Calculated properties

- SnSSe/SnSe2 heterobilayer (SnSSe on top, ordered Se-Sn-S from the bottom) under interlayer sliding from AbC AbC to AbC BcA stacking, stacking listed bottom to top, anions in uppercase, layers strained to a common in-plane lattice constant: rev-vdW-DF2 (remark: not checked against measurements) lattice constant 3.797 Å, change in the electrostatic potential step (vacuum above minus below) 1.7 mV, switchable 2D polarization (half the magnitude of the change in the vertical dipole per area) 0.008 pC/m
- a parallel bilayer of GaSe-type InTe sliding from AbbA BccB to AbbA CaaC stacking, sites lettered from the bottom, anions in capitals: optB86b-vdW (remark: not checked against measurements) lattice constant (fixed at the lone layer's) 4.310 Å, change in the electrostatic potential step (vacuum above minus below) 88.3 mV, switchable 2D polarization (half the magnitude of the change in the vertical dipole per area) 0.391 pC/m, 2D elastic constant C11 of one layer 44.5 N/m, 2D elastic constant C12 of one layer 11.5 N/m
- bilayer of SnSSe (Se-Sn-S from the bottom) on GaSe sliding from AbbA BaC to AbbA CbA stacking, stacking listed bottom to top, anions in uppercase, layers strained to a common in-plane lattice constant: optB86b-vdW (remark: not checked against measurements) lattice constant 3.762 Å, change in the electrostatic potential step (vacuum above minus below) 25.0 mV, switchable 2D polarization (half the magnitude of the change in the vertical dipole per area) 0.111 pC/m
- 6-layer stack of BN in Ab Bc Ab Bc Ca Bc stacking, stacking written from the bottom layer up, anion sites capitalized: r2SCAN+rVV10 lattice constant (fixed at the lone layer's) 2.498 Å, electrostatic potential step (vacuum above minus below) 125.4 mV, out-of-plane 2D polarization (positive upward) 1.11 pC/m
- bilayer of boron phosphide on MoSSe (Se-Mo-S from the bottom) sliding from AbA Ba to AbA Cb stacking, stacking listed bottom to top, anions in uppercase, layers strained to a common in-plane lattice constant: r2SCAN+rVV10 (remark: not checked against measurements) lattice constant 3.216 Å, biaxial strain of the MoSSe (Se-Mo-S from the bottom) layer -0.62 %, magnitude of the electrostatic potential step across a lone MoSSe layer on this lattice 0.747 V, biaxial strain of the boron phosphide layer 0.53 %, change in the electrostatic potential step (vacuum above minus below) 141.7 mV, switchable 2D polarization (half the magnitude of the change in the vertical dipole per area) 0.627 pC/m
- parallel bilayer of CdI2-type ZnBr2 on HfSe2 sliding from AbC AbC to AbC BcA stacking, stacking listed bottom to top, anions in uppercase, layers strained to a common in-plane lattice constant: r2SCAN+rVV10 (remark: not checked against measurements) lattice constant 3.739 Å, biaxial strain of the HfSe2 layer -0.26 %, biaxial strain of the CdI2-type ZnBr2 layer 0.40 %, change in the electrostatic potential step (vacuum above minus below) -42.0 mV, switchable 2D polarization (half the magnitude of the change in the vertical dipole per area) 0.186 pC/m, interlayer binding energy (in AbC AbC stacking) 14.69 meV/Å²
- bilayer of GaSe-type Ga2SeTe (Te-Ga-Ga-Se from the bottom) on ZrSe2 sliding from AbC AccA to AbC BaaB stacking, stacking listed bottom to top, anions in uppercase, layers strained to a common in-plane lattice constant: DFT (LDA) (remark: not checked against measurements) lattice constant 3.789 Å
- bilayer of GaSe-type Ga2SSe (S-Ga-Ga-Se from the bottom) on ZrS2 sliding from AbC AbbA to AbC BccB stacking, stacking listed bottom to top, anions in uppercase, layers strained to a common in-plane lattice constant: DFT (LDA) (remark: not checked against measurements) lattice constant 3.614 Å, change in the electrostatic potential step (vacuum above minus below) -15.2 mV, switchable 2D polarization (half the magnitude of the change in the vertical dipole per area) 0.067 pC/m, sliding barrier (out of AbC AbbA stacking) 29.64 meV per unit cell, sliding barrier per area (out of AbC AbbA stacking) 2.621 meV/Å², sliding barrier (out of AbC BccB stacking) 4.48 meV per unit cell
- HfSSe/HfSe2 heterobilayer (HfSSe on top, ordered S-Hf-Se from the bottom) under interlayer sliding from AbC AcB to AbC BaC stacking, stacking listed bottom to top, anions in uppercase, layers strained to a common in-plane lattice constant: DFT (LDA) (remark: not checked against measurements) lattice constant 3.645 Å
- bilayer of PtSSe (S-Pt-Se from the bottom) sliding from AbC AbC to AbC BcA stacking, stacking written from the bottom layer up, anion sites capitalized: optB86b-vdW (remark: not checked against measurements) lattice constant (fixed at the lone layer's) 3.625 Å, change in the electrostatic potential step (vacuum above minus below) 107.3 mV, switchable 2D polarization (half the magnitude of the change in the vertical dipole per area) 0.475 pC/m
- bilayer of GaSe-type GaInS2 (S-Ga-In-S from the bottom) on SnS2 sliding from AbC AccA to AbC BaaB stacking, stacking listed bottom to top, anions in uppercase, layers strained to a common in-plane lattice constant: rev-vdW-DF2 (remark: not checked against measurements) lattice constant 3.705 Å, change in the electrostatic potential step (vacuum above minus below) -67.5 mV, switchable 2D polarization (half the magnitude of the change in the vertical dipole per area) 0.299 pC/m, peak interlayer shear stress (out of AbC AccA stacking) 329 MPa
- WSSe/WSSe bilayer whose lower layer has its S side up and upper layer its S side down (Se-W-S then S-W-Se from the bottom), sliding from AbA BcB to AbA CaC, under +4% biaxial strain, stacking listed bottom to top, anions in uppercase: r2SCAN+rVV10 (remark: not checked against measurements) lattice constant (fixed at the lone layer's with this strain) 3.366 Å, magnitude of the electrostatic potential step across a lone WSSe layer on this lattice 0.675 V, change in the electrostatic potential step (vacuum above minus below) 148.8 mV, switchable 2D polarization (half the magnitude of the change in the vertical dipole per area) 0.659 pC/m, interlayer binding energy 20.68 meV/Å², sliding barrier 17.41 meV per unit cell
- bilayer of WSiGeN4 (N-Si-N-W-N-Ge-N from the bottom) on WSiGeN4 (N-Ge-N-W-N-Si-N from the bottom) sliding from AbBcBbA BaAcAaB to AbBcBbA CbBaBbC stacking, stacking written from the bottom layer up, anion sites capitalized: r2SCAN+rVV10 (remark: not checked against measurements) lattice constant (fixed at the lone layer's) 2.945 Å, magnitude of the electrostatic potential step across a lone WSiGeN4 layer on this lattice 0.501 V, interlayer binding energy (in AbBcBbA BaAcAaB stacking) 30.69 meV/Å², sliding barrier (out of AbBcBbA BaAcAaB stacking) 50.86 meV per unit cell, sliding barrier per area (out of AbBcBbA BaAcAaB stacking) 6.773 meV/Å², sliding barrier (out of AbBcBbA CbBaBbC stacking) 0.56 meV per unit cell
- a bilayer of GaSe-type Ga2SeTe (Se-Ga-Ga-Te from the bottom) on SnSe2 sliding from AbC AccA to AbC BaaB stacking, sites lettered from the bottom, anions in capitals, strained to a common lattice: DFT (LDA) (remark: not checked against measurements) lattice constant 3.819 Å
- bilayer of H-MoSTe (Te-Mo-S from the bottom) on MoSe2 sliding from AbA BcB to AbA CaC stacking, stacking listed bottom to top, anions in uppercase, layers strained to a common in-plane lattice constant: rev-vdW-DF2 (remark: not checked against measurements) lattice constant 3.317 Å, change in the electrostatic potential step (vacuum above minus below) 80.4 mV, switchable 2D polarization (half the magnitude of the change in the vertical dipole per area) 0.356 pC/m
- an antiparallel bilayer of GaSe-type AlS on GaS sliding from AbbA BaaB to AbbA CbbC stacking, sites lettered from the bottom, anions in capitals, strained to a common lattice: DFT (LDA) (remark: not checked against measurements) lattice constant 3.523 Å, change in the electrostatic potential step (vacuum above minus below) 33.0 mV, switchable 2D polarization (half the magnitude of the change in the vertical dipole per area) 0.146 pC/m, sliding barrier (out of AbbA BaaB stacking) 13.77 meV per unit cell, sliding barrier per area (out of AbbA BaaB stacking) 1.281 meV/Å², sliding barrier (out of AbbA CbbC stacking) 9.23 meV per unit cell